MoO2(C2H4)Br(a) → MoO2Br(a) + C2H4(a) on the molybdenum (110) surface | rev-vdW-DF2 (remark: this method missed its lab check) | activation barrier from the adsorbed reactant 0.49 eV
reaction Ru(tmm)(CO)3* → Ru(CH2C(CH)CH2)(CO)3* + H* on Ru(0001) precovered with 3.8 NH per nm², 1.59 nm² cell, tmm: trimethylenemethane | RPBE//rev-vdW-DF2 (remark: an adsorbed state may be short-lived) | activation barrier from the adsorbed reactant 0.50 eV
dissociation of BHN(C(CH3)(NCH3))(CH3)* into BN(C(CH3)(NCH3))(CH3)* and H* on Ir(111) | optB88-vdW//rev-vdW-DF2 (remark: the same calculation in rev-vdW-DF2 missed its lab check) | activation barrier from the adsorbed reactant 0.00 eV